C7H5P in Pc, +0.5% uniaxial strain along [010]
functional: rVV10
theoretical band gap: 2.58 eV

ZrScP2 in #166, [0001] axis strained uniaxially by +2.4%
functional: optB88-vdW
theoretical band gap: 0.00 eV

MoHf2C2N in #44
functional: DFT (r2SCAN)
theoretical band gap: 0.00 eV

NbGe in #71, under uniaxial strain of +1.5% in the [100] direction, other dimensions fixed
functional: DFT-PBEsol
theoretical band gap: 0.00 eV